- MgO (Fm-3m), Pt_Mg center, charge -1, spin 1/2, about D4h symmetry, nucleus: Mg with 6 O at 1.99 to 2.12 Å, 4.23 Å from the atom with the most spin, mean of 4 alike: PBEsol on HSE06 geometries quadrupole coupling eQVzz/h of ²⁵Mg -4.14 MHz, net spin on the atom (in its Voronoi cell) 0.008 electrons